First-principles data

Compound; Symmetry; Method; Result
inverse spinel Mg2SnO4; Imma; r2SCAN meta-GGA; "mean voltage with Li down to 1.5 V 1.92 V; capacity for Li down to 1.5 V 154 mAh/g; change of volume with Li down to 1.5 V 9 %; share of the capacity that fully reducing Sn could supply 100 %"
RbCuO; I4/mmm; r2SCAN meta-GGA; "mean voltage with Li down to 1.5 V 1.61 V; capacity for Li down to 1.5 V 108 mAh/g; change of volume with Li down to 1.5 V -4 %; share of the capacity that fully reducing Cu could supply 100 %"
La₃BiO₇; Cmcm; r2SCAN meta-GGA; "mean voltage with Li down to 1.5 V 2.05 V; capacity for Li down to 1.5 V 182 mAh/g; change of volume with Li down to 1.5 V 25 %; share of the capacity that fully reducing Bi could supply 100 %"
CsCu₃O₂; P-3m1; r2SCAN meta-GGA; "mean voltage with Li down to 1.5 V 1.99 V; capacity for Li down to 1.5 V 201 mAh/g; change of volume with Li down to 1.5 V -6 %; share of the capacity that fully reducing Cu could supply 100 %"